DFT results

r2SCAN+rVV10 gives WN (0001) on Pd₂B (101) a work of separation of 5.24 J/m^2, a shortest interatomic distance across the interface of 2.25 Å and a contact potential difference V_CPD of 0.04 eV.
r2SCAN+rVV10 predicts that InS (101) on B₆As (011̄2) has a work of separation of 1.93 J/m^2, a shortest interatomic distance across the interface of 1.90 Å and an interface dipole of -0.45 eV.
r2SCAN+rVV10 gives a film of CuGaSe₂ (110) on BeTe (110) a VBO (CuGaSe₂ relative to BeTe) of 0.12 eV.
r2SCAN+rVV10 with HSE06 band edges gives F-43m SiC(110) on P42/mnm CoF2(110) a VBO (SiC relative to CoF₂) of 1.17 eV and a CBO (SiC relative to CoF₂) of -1.57 eV.
r2SCAN+rVV10 predicts that I41/amd Mo2N(001) on P-4m2 AlInAs2(001) [zincblende (100)] (remark: this method failed a lab check: work of separation) has a work of separation of 1.92 J/m^2.
r2SCAN meta-GGA predicts that the C₄₉-TiSi₂/Si (100) contact, with interfacial Zr has an interfacial energy of 1.09 J/m^2.
HSE06 hybrid DFT predicts that a film of InGaP₂ (112) [zincblende (110)] on BeTe (110) (remark: not checked against measurements) has a VBO (InGaP₂ relative to BeTe) of -0.22 eV and a CBO (InGaP₂ relative to BeTe) of -0.81 eV.
r2SCAN with HSE06 band edges predicts that YNi5 on AlN(0001) (remark: this method failed its lab check) has an electron barrier height of 2.77 eV and a hole barrier height of 2.84 eV.